Q: What does r2SCAN shifted to the HSE06 gap with spin–orbit coupling give for tetragonal Bi1 In2 S4 (P4/nnc)?
A: The n(E ⊥ c) at 589 nm is 3.01 and the refractive index for 589 nm light polarised parallel to the c-axis is 3.11.

Q: What does r2SCAN+rVV10 shifted to the HSE06 gap give for orthorhombic Cs2 O2 (Immm)?
A: The refractive index along the a axis at 589 nm is 1.76, the b-axis refractive index at 589 nm is 1.83 and the refractive index for 589 nm light polarised parallel to the c-axis is 1.75.

Q: What does r2SCAN+rVV10 shifted to the HSE06 gap give for orthorhombic Ba2 Mn1 Se5 Zr1 (Cmc2₁)?
A: The refractive index along the a axis at 589 nm is 3.16, the b-axis refractive index at 589 nm is 3.19 and the refractive index for 589 nm light polarised parallel to the c-axis is 2.84.

Q: What does r2SCAN shifted to the HSE06 gap give for Li2AgCaF8 (C2/m)?
A: The n(589 nm) at 4° from the a axis is 1.92, the b-axis refractive index at 589 nm is 1.99 and the refractive index approximately perpendicular to (001) at a wavelength of 589 nm is 2.14.

Task: estimate the r2SCAN+rVV10 shifted to the HSE06 gap result for orthorhombic Ag1 Au1 F4 (Immm).
Answer: refractive index along the a axis at 589 nm 1.68, b-axis refractive index at 589 nm 1.93 and refractive index for 589 nm light polarised parallel to the c-axis 1.78

Task: estimate the r2SCAN+rVV10 shifted to the HSE06 gap result for Sn(HF2)F3 (C2/c).
Answer: b-axis refractive index at 589 nm 1.44, n(589 nm) at 19° from the a axis 1.47 and 589 nm refractive index for polarization 51° off the c-axis 1.50

Task: estimate the r2SCAN shifted to the HSE06 gap result for Ag2PtF6 (P42/mnm).
Answer: n(E ⊥ c) at 589 nm 1.96 and refractive index for 589 nm light polarised parallel to the c-axis 1.92

Q: What does r2SCAN shifted to the HSE06 gap give for monoclinic N6 Na3 Np2 V1 (C2/m)?
A: The refractive index along the a axis at 589 nm is 1.37, the b-axis refractive index at 589 nm is 1.37 and the refractive index at 589 nm normal to the ab plane is 2.36.

Q: What does r2SCAN shifted to the HSE06 gap with spin–orbit coupling give for trigonal Cl1 H2 I1 O2 Sr2 (P3m1)?
A: The n(E ⊥ c) at 589 nm is 1.78 and the refractive index for 589 nm light polarised parallel to the c-axis is 1.80.

Task: estimate the r2SCAN shifted to the HSE06 gap result for rhombohedral Na1 Pr1 S2 (R3̄m).
Answer: n(E ⊥ c) at 589 nm 2.41 and refractive index for 589 nm light polarised parallel to the c-axis 2.26

Q: What does r2SCAN+rVV10 shifted to the HSE06 gap give for C10H12Cl2N2Si (C2/c)?
A: The n(589 nm) at 53° from the a axis is 1.64, the b-axis refractive index at 589 nm is 1.85 and the 589 nm refractive index for polarization 23° off the c-axis is 1.88.

Q: What does r2SCAN shifted to the HSE06 gap give for AcGeRuO6 (P-31c)?
A: The n(E ⊥ c) at 589 nm is 2.34 and the refractive index for 589 nm light polarised parallel to the c-axis is 2.21.

Q: What does r2SCAN+U shifted to the HSE06 gap give for MgNiAl4O8 (R3m)?
A: The n(E ⊥ c) at 589 nm is 1.75 and the refractive index for 589 nm light polarised parallel to the c-axis is 1.77.

Q: What does r2SCAN+rVV10 shifted to the HSE06 gap give for orthorhombic As2 K2 Pd1 (Cmcm)?
A: The refractive index along the a axis at 589 nm is 3.48, the b-axis refractive index at 589 nm is 4.12 and the refractive index for 589 nm light polarised parallel to the c-axis is 4.39.

Task: estimate the r2SCAN+U shifted to the HSE06 gap result for monoclinic F7 Fe6 O5 (C2).
Answer: b-axis refractive index at 589 nm 1.93, refractive index for 589 nm light polarised parallel to the c-axis 2.08 and refractive index along the a axis at 589 nm 2.22

Task: estimate the r2SCAN+rVV10 shifted to the HSE06 gap result for tetragonal O3 Sn1 Ti1 (I4/m).
Answer: n(E ⊥ c) at 589 nm 2.53 and refractive index for 589 nm light polarised parallel to the c-axis 2.49